DFT-r2SCAN gives the (211) surface plane of CaAg5In [I-4m2, No. 119] a surface formation energy of 0.87 J/m^2.
DFT-r2SCAN predicts that the (100) surface of Pb3O4 [Pbam] has a surface formation energy of 0.32 J/m^2.
r²SCAN+rVV10 gives the (100) surface plane of defect chalcopyrite cadmium gallium telluride a surface formation energy of 0.52 J/m^2.
DFT-r2SCAN gives the (130) surface of BaHoAgTe3 [Cmcm] a surface formation energy of 0.38 J/m^2.
DFT-PBEsol predicts that the (013) surface plane of Nb12InSn3 [Pmmm, No. 47] has a surface formation energy of 2.21 J/m^2.
DFT-r2SCAN gives the (11-21) surface plane of omega-phase zirconium a surface formation energy of 1.91 J/m^2. Experiment gives Zr (α (hcp), P63/mmc) a mean surface energy of 1.9 J/m².
DFT-r2SCAN gives the (110) surface plane of In8Se [I4/mmm, No. 139] a surface formation energy of 0.28 J/m^2.
r²SCAN+rVV10 predicts that the (110) surface plane of CuInSiTe4 [I-4, No. 82] has a surface formation energy of 0.61 J/m^2.
DFT-r2SCAN gives the (100) surface of CuCdIn4 [P4/mcc] a surface formation energy of 0.52 J/m^2.
DFT-r2SCAN predicts that the (20-1) surface of Rh7Pt5 [C2/m] has a surface formation energy of 2.03 J/m^2.
DFT-r2SCAN gives the (31-1) surface of Hf2V2C3 [C2/m] a surface formation energy of 2.12 J/m^2.
r²SCAN+rVV10 predicts that the (101) surface plane of Mg4NiRh [I422, No. 97] (no spin) has a surface formation energy of 1.35 J/m^2.
DFT-r2SCAN gives the (105) surface of Zr4Cu3 [I4/mmm] a surface formation energy of 1.85 J/m^2.
DFT-r2SCAN predicts that the (110) surface plane of ordered CoGe0.0625Si0.9375 [Fm-3m, No. 225] has a surface formation energy of 1.00 J/m^2.
DFT-r2SCAN gives the (103) surface plane of HfTiCu [P4/nmm, No. 129] a surface formation energy of 2.00 J/m^2.
r²SCAN+rVV10 gives the (0001) surface of geikielite (MgTiO3) [R-3] a surface formation energy of 1.40 J/m^2.
DFT-r2SCAN predicts that the (21-30) surface plane of Ti6Si2B [P-62m, No. 189] has a surface formation energy of 2.52 J/m^2.
DFT-r2SCAN predicts that the (11-21) surface plane of Hf6CoBi2 [P-62m, No. 189] (no spin) has a surface formation energy of 1.55 J/m^2.
DFT-r2SCAN gives the (001) surface of Ag2CdZn3Ga2S8 [P1] a surface formation energy of 0.44 J/m^2.
r²SCAN+rVV10 gives the (-211) surface of Si24TeSe47 [P1] a surface formation energy of 0.14 J/m^2.
DFT-r2SCAN predicts that the (10-10) surface of CeMgPd [P-62m] has a surface formation energy of 1.06 J/m^2.
DFT-r2SCAN gives the (001) surface plane of LiNi4Al3 [P4/mmm, No. 123] (no spin) a surface formation energy of 1.24 J/m^2.
DFT-r2SCAN gives the (011) surface plane of orthorhombic lithium indium sulfide a surface formation energy of 0.59 J/m^2.
DFT-r2SCAN gives the (10-11) surface plane of Mg14AlBi [P-6m2, No. 187] a surface formation energy of 0.64 J/m^2.